Calculated properties

r2SCAN run on Cu4Ga3 [#148] finished: nearest neighbours (Cu–Ga) = 2.48 Å, nearest neighbours (Cu–Cu) = 2.58 Å
r2SCAN run on KRhSnO4 [#74] finished: nearest neighbours (Rh–O) = 2.09 Å, nearest neighbours (Sn–O) = 2.09 Å, nearest neighbours (K–O) = 2.37 Å
r2SCAN+U run on BiCuNpO6 [#9] finished: nearest neighbours (Np–O) = 1.91 Å, nearest neighbours (Cu–O) = 1.94 Å, nearest neighbours (Bi–O) = 2.26 Å
r2SCAN run on ordered SrMg0.25Zn0.75 [#123] finished: nearest neighbours (Sr–Zn) = 3.38 Å, nearest neighbours (Sr–Mg) = 3.48 Å
r2SCAN run on VRuPt2 [#123] finished: nearest neighbours (Pt–Pt) = 2.68 Å, nearest neighbours (V–Ru) = 2.68 Å
r2SCAN run on AuZnAl [#70] finished: nearest neighbours (Au–Al) = 2.58 Å, nearest neighbours (Au–Zn) = 2.63 Å
r2SCAN run on La11Mn3C18 [R-3] finished: nearest neighbours (C–C) = 1.34 Å, nearest neighbours (Mn–C) = 1.78 Å, nearest neighbours (La–C) = 2.61 Å
r2SCAN run on Pt4AuZn [#123] finished: nearest neighbours (Pt–Zn) = 2.66 Å, nearest neighbours (Au–Au) = 2.79 Å, nearest neighbours (Pt–Pt) = 2.79 Å
r2SCAN run on Sr2ScPt4Zn3 [#115] finished: nearest neighbours (Pt–Zn) = 2.55 Å, nearest neighbours (Sc–Pt) = 2.66 Å, nearest neighbours (Sr–Zn) = 3.22 Å
r2SCAN+rVV10 run on C18H20CuN6O14 [#2] finished: nearest neighbours (N–H) = 1.02 Å, nearest neighbours (C–H) = 1.08 Å, nearest neighbours (O–N) = 1.22 Å, nearest neighbours (C–O) = 1.25 Å, nearest neighbours (C–C) = 1.37 Å, nearest neighbours (Cu–O) = 1.92 Å
r2SCAN+rVV10 run on C15H18ClNO2 [#2] finished: nearest neighbours (H–N) = 1.02 Å, nearest neighbours (C–H) = 1.08 Å, nearest neighbours (C–O) = 1.22 Å, nearest neighbours (C–N) = 1.37 Å, nearest neighbours (C–C) = 1.38 Å, nearest neighbours (C–Cl) = 1.74 Å
r2SCAN run on BaCaPtSi3 [Fmmm] finished: nearest neighbours (Si–Si) = 2.33 Å, nearest neighbours (Pt–Si) = 2.39 Å, nearest neighbours (Ca–Pt) = 3.28 Å, nearest neighbours (Ba–Si) = 3.37 Å
r2SCAN+rVV10 run on Na2TlPSe4 [P-421c] finished: nearest neighbours (P–Se) = 2.22 Å, nearest neighbours (Na–Se) = 2.90 Å, nearest neighbours (Tl–Se) = 3.33 Å
r2SCAN+rVV10 run on SnSbS2Br [#11] finished: nearest neighbours (Sb–S) = 2.53 Å, nearest neighbours (Sn–S) = 2.62 Å, nearest neighbours (Sb–Br) = 2.93 Å
r2SCAN run on BaCaCu2Ga2 [P-3m1] finished: nearest neighbours (Cu–Ga) = 2.55 Å, nearest neighbours (Ca–Cu) = 3.03 Å, nearest neighbours (Ba–Ga) = 3.53 Å
r2SCAN+U+rVV10 run on InTiI4 [#12] finished: nearest neighbours (Ti–I) = 2.78 Å, nearest neighbours (In–I) = 3.33 Å
r2SCAN+rVV10 run on C4H4B2N20 [#2] finished: nearest neighbours (C–H) = 1.08 Å, nearest neighbours (N–N) = 1.13 Å, nearest neighbours (C–N) = 1.34 Å, nearest neighbours (B–N) = 1.51 Å
r2SCAN+rVV10 run on Au3VTe4 [#215] finished: nearest neighbours (V–Te) = 2.66 Å, nearest neighbours (Au–Te) = 2.67 Å
r2SCAN+rVV10 run on Cs2HgCd2Se4 [#12] finished: nearest neighbours (Cd–Se) = 2.63 Å, nearest neighbours (Hg–Se) = 2.81 Å, nearest neighbours (Cs–Se) = 3.58 Å
r2SCAN run on CeBC [#19] finished: nearest neighbours (B–C) = 1.47 Å, nearest neighbours (Ce–C) = 2.48 Å
r2SCAN+rVV10 run on K7Pt4(CN)16·6H2O [#2] finished: nearest neighbours (O–H) = 0.97 Å, nearest neighbours (C–N) = 1.16 Å, nearest neighbours (Pt–C) = 1.98 Å, nearest neighbours (K–O) = 2.67 Å, nearest neighbours (K–N) = 2.79 Å
r2SCAN run on RbSr2BiO5 [#71] finished: nearest neighbours (Bi–O) = 2.10 Å, nearest neighbours (Sr–O) = 2.42 Å, nearest neighbours (Rb–O) = 3.16 Å
r2SCAN+rVV10 run on SnIrS4 [P2/m] finished: nearest neighbours (Ir–S) = 2.34 Å, nearest neighbours (Sn–S) = 2.55 Å
r2SCAN+rVV10 run on Ca3SbP [Pmma] finished: nearest neighbours (Ca–P) = 2.71 Å, nearest neighbours (Ca–Sb) = 3.21 Å
r2SCAN run on Li2TlInS4 [#82] finished: nearest neighbours (Li–S) = 2.43 Å, nearest neighbours (In–S) = 2.47 Å, nearest neighbours (Tl–S) = 2.55 Å
r2SCAN run on FeNiPt2 [#47] finished: nearest neighbours (Ni–Pt) = 2.64 Å, nearest neighbours (Fe–Pt) = 2.66 Å
r2SCAN run on YMgRh2Si2 [#164] finished: nearest neighbours (Rh–Si) = 2.46 Å, nearest neighbours (Mg–Rh) = 2.60 Å, nearest neighbours (Y–Si) = 3.03 Å
r2SCAN run on Ca2(PO4)Br [#57] finished: nearest neighbours (P–O) = 1.54 Å, nearest neighbours (Ca–O) = 2.40 Å, nearest neighbours (Ca–Br) = 2.91 Å
r2SCAN+rVV10 run on KHg2ScCl8 [#2] finished: nearest neighbours (Hg–Cl) = 2.37 Å, nearest neighbours (Sc–Cl) = 2.43 Å, nearest neighbours (K–Cl) = 3.01 Å
r2SCAN run on Ta2Nb3W3 [#71] finished: nearest neighbours (Ta–W) = 2.74 Å, nearest neighbours (Nb–W) = 2.75 Å
r2SCAN run on Ca2NiPdSn4 [Amm2] finished: nearest neighbours (Ni–Sn) = 2.69 Å, nearest neighbours (Pd–Sn) = 2.75 Å, nearest neighbours (Ca–Ni) = 3.03 Å, nearest neighbours (Ca–Pd) = 3.06 Å
r2SCAN+rVV10 run on K2AgBr3 [Pnma] finished: nearest neighbours (Ag–Br) = 2.68 Å, nearest neighbours (K–Br) = 3.23 Å